DFT results

Compound  Space group  System  Functional  Result
Ti<sub>3</sub>Ag<sub>3</sub>S<sub>8</sub>  R-3m  tin atom occupying a titanium lattice site (Sn<sub>Ti</sub>), 1 out of 6  rev-vdW-DF2  average DOS within approximately ±0.4 eV of the Fermi level 0.350 states/eV per atom
Zn2SnGeO6  R3  In substituting for Zn (site 2 of 2), 1 in 8  r²SCAN  lattice constant a 5.202 Å; lattice parameter c 13.71 Å; ⟨d<sub>NN</sub>⟩ (dopant site, 3-fold coordination) 2.081 Å; relative change in mean atomic volume 2.926 %